First-principles data

According to r2SCAN+rVV10, a (010)-oriented surface of CdZn2Te3 (cadmium zinc telluride) in Cc has an E_vac − E_VBM of 5.42 eV.

At the r2SCAN level, the (110) surface of Ti2Sn3O10 in P-421m shows an E_vac − E_VBM of 7.74 eV.

According to r2SCAN+rVV10, the (102) surface of CdIn2SiAs4 in I-42m has an E_vac − E_VBM of 5.20 eV.

According to r2SCAN, a (001)-oriented surface of HfVO4 (hafnium vanadium oxide) in C2/m has an E_vac − E_VBM of 5.62 eV.

According to r2SCAN, a (010)-oriented surface of La2IrO6 (lanthanum iridium oxide) in P212121 has an E_vac − E_VBM of 4.49 eV.

At the r2SCAN+rVV10 level, a (100)-oriented surface of perovskite lanthanum lutetium oxide shows an E_vac − E_VBM of 5.52 eV.

At the r2SCAN level, a (101)-oriented surface of La3 O7 Sb1 in Cmcm shows an E_vac − E_VBM of 5.88 eV.

Measurements on TlI (Cmcm) find an ionisation energy of 5.6 eV (photoelectric emission). At the r2SCAN+rVV10 level, a (110)-oriented surface of cubic thallium monoiodide shows an E_vac − E_VBM of 5.68 eV.

According to r2SCAN+U, a (121)-oriented surface of mariinskite (beryllium chromite) has an E_vac − E_VBM of 5.63 eV.

At the r2SCAN+rVV10 level, a (101)-oriented surface of scheelite-type bismuth orthoarsenate shows an E_vac − E_VBM of 6.55 eV.

According to r2SCAN, a (10-2)-oriented surface of CaNbO4 (calcium niobium oxide) in P21/c has an E_vac − E_VBM of 6.37 eV.

At the r2SCAN level, the (11-3) surface of La2ZnSnO6 in P21/c shows an E_vac − E_VBM of 6.04 eV.

According to r2SCAN+rVV10, the (100) surface of BaHfS3 in Pnma has an E_vac − E_VBM of 6.15 eV.

At the r2SCAN level, a (102)-oriented surface of AgZn2InTe4 (silver zinc indium telluride) in I-42m shows an E_vac − E_VBM of 5.34 eV.

At the r2SCAN level, the (100) surface of MgCd2S3 in Cmc21 shows an E_vac − E_VBM of 6.63 eV.

At the r2SCAN level, a (10-1)-oriented surface of C2 Cs1 N5 in C2/c shows an E_vac − E_VBM of 7.12 eV.

According to r2SCAN+rVV10, a (102)-oriented surface of ordered Mg0.75Zn0.25Te in I-42m has an E_vac − E_VBM of 5.91 eV.

According to r2SCAN+rVV10, the (100) surface of Sr7W4O19 in C2/m has an E_vac − E_VBM of 6.24 eV.

At the r2SCAN level, a (100)-oriented surface of B2 Ba1 Ge2 Na4 O30 Si10 in P-1 shows an E_vac − E_VBM of 5.83 eV.

At the r2SCAN+rVV10 level, a (001)-oriented surface of As1 Sb1 Se3 in Pnma shows an E_vac − E_VBM of 5.32 eV.

At the r2SCAN+rVV10 level, a (100)-oriented surface of Sn5S6 (tin sulfide) in C2/m shows an E_vac − E_VBM of 5.43 eV.

At the r2SCAN+rVV10 level, a (100)-oriented surface of BiAlO3 (bismuth aluminum oxide) in Pcca shows an E_vac − E_VBM of 5.99 eV.

According to r2SCAN+U, a (100)-oriented surface of Cs1 Fe1 O4 Si1 in Pna21 has an E_vac − E_VBM of 5.22 eV.

According to r2SCAN, a (100)-oriented surface of merwinite (tricalcium magnesium disilicate) has an E_vac − E_VBM of 6.50 eV.